{"compound": "Br4PdTl2", "space_group": "P4/mmm, no. 123", "system": "neutral thallium vacancy (V_Tl), supercell size: 28 atoms", "method": "r2SCAN", "calculated E_LUMO − E_HOMO [eV]": 0.000}
{"compound": "C3Ga2Ge3InV3", "system": "2D slab", "method": "PBEsol", "E_form [eV atom⁻¹]": 0.3}
{"compound": "BiSb3Te6", "space_group": "Pm, no. 6", "method": "PET-OMat-S+D3(BJ) (machine-learned potential)", "E_form [eV atom⁻¹]": -0.2}
{"compound": "C2FeSc2", "space_group": "C2/m, no. 12", "method": "r2SCAN", "a-axis lattice constant [Å]": 10.26, "lattice parameter b [Å]": 4.676, "length of lattice vector c [Å]": 6.294, "theoretical density [g/cm3]": 4.257, "mean nearest-neighbor separation [Å]": 2.017, "lattice angle β of the conventional cell [deg]": 118.7}
{"compound": "Cd3KLiO4", "space_group": "Cm, no. 8", "method": "vdW-DF-cx", "calculated largest eigenvalue gap in the neighborhood of the Fermi level [eV]": 0.787, "calculated E_LUMO − E_HOMO [eV]": 0.787}
{"compound": "Bi2Br7Cs", "space_group": "P-1, no. 2", "system": "neutral native bromine interstitial (Br_i), supercell size: 40 atoms", "method": "HSE06", "largest host-atom relaxation distance [Å]": 2.481}
{"compound": "Al10HfNi2Sc", "space_group": "I4/mmm, no. 139", "method": "PET-OMat-S (machine-learned potential)", "mean atomic volume [Å^3/atom]": 16}
{"compound": "Fe4ScTa", "space_group": "F-43m, no. 216", "system": "tantalum-site niobium (Nb_Ta), site fraction 1/4", "method": "PET-OMat-S (machine-learned potential)", "substitution energy [eV]": 0.1}
{"compound": "InRhF6", "space_group": "C2/m", "method": "LDA", "calculated direct band gap [eV]": 1.445}
{"compound": "MgS (magnesium sulfide)", "space_group": "P63mc, no. 186", "system": "(10-10)-oriented surface, t_film = 3.5 Å", "method": "LDA", "IP [eV]": 4.8}
{"compound": "HgO", "space_group": "C2/c", "method": "PBEsol+D3", "remark": "doubtful", "harmonic mean of the directional hole effective masses [m_e]": 1.149}
{"compound": "NbNiRh(100) surface", "space_group": "Amm2, no. 38", "system": "t_film = 5.8 Å", "method": "LDA", "density of states within about 0.2 eV of the Fermi energy [states/eV per atom]": 0.733}
{"compound": "AuF4Sr", "space_group": "I4/mcm, no. 140", "system": "neutral native gold interstitial (Au_i), 24-atom cell, chemical potentials of the pure elements", "method": "HSE06", "remark": "doubtful: it includes the strain energy of another functional's geometry", "defect formation enthalpy ΔHf [eV]": 0.7}
{"compound": "ordered LiAl0.5Ga0.5Te2", "space_group": "I-4, no. 82", "method": "LDA", "harmonic mean of the directional hole effective masses [m_e]": 0.368}
{"compound": "ZrAuIn", "space_group": "F-43m", "system": "Cd substituting for In, 1 in 8", "method": "MGGAC", "remark": "doubtful: the moment doesn't fit the electron count, so bands are partly filled on this k-mesh", "total spin moment ms of the cell [μ_B]": 0.656, "maximum atom-resolved spin moment [μ_B]": 0.083}
{"compound": "ordered Mg0.5Cd0.25Zn0.25Te(11-20) surface", "space_group": "R3m, no. 160", "system": "t_film = 4.5 Å", "method": "optB88-vdW", "remark": "doubtful: it includes the strain energy of another functional's geometry", "specific surface energy [J/m²]": 0.4}
{"compound": "spinel mercury chromium selenide", "system": "neutral chromium vacancy (V_Cr), supercell size: 28 atoms", "method": "PBEsol+DMFT", "largest local d moment surviving at long times in the paramagnet [μ_B]": 3.276, "largest instantaneous d-shell moment m_inst [μ_B]": 3.487}
{"compound": "Ru2Si", "system": "(010) film, about 8 Å thick, with W for the outermost Ru", "method": "HSE12", "density of states within about 0.2 eV of the Fermi energy [states/eV per atom]": 0.461}
{"compound": "GaLa4Sb(100) surface", "space_group": "C2/c, no. 15", "system": "t_film = 4.1 Å", "method": "HSE06", "E_vac − EF [eV]": 2.8}
{"compound": "AgAl4Co2Ni", "space_group": "Cmmm, no. 65", "method": "PET-OMat-S (machine-learned potential)", "mean atomic volume [Å^3/atom]": 13}
{"compound": "Pb3SSe2", "space_group": "C2/c", "system": "(010) surface, 19.2 Å film", "method": "r2SCAN", "specific surface energy [J/m²]": 0.4}
{"compound": "ordered In0.25Ga0.5Al0.25P(11-20) surface", "space_group": "P3m1, no. 156", "system": "t_film = 5.9 Å", "method": "PBEsol", "IP [eV]": 5.6}
{"compound": "GeMnSr(100) surface", "space_group": "P4/nmm, no. 129", "system": "t_film = 4.0 Å", "method": "PBEsol+DMFT", "largest local d moment surviving at long times in the paramagnet [μ_B]": 3.050, "largest instantaneous d-shell moment m_inst [μ_B]": 3.304}
{"compound": "zinc aluminate spinel", "system": "aluminum-site gallium (Ga_Al), site fraction 1/16", "method": "r2SCAN", "a-axis lattice constant [Å]": 8.095, "⟨dNN⟩ (dopant site, 6-fold coordination) [Å]": 1.978, "relative variation of the volume per atom [%]": 0.589}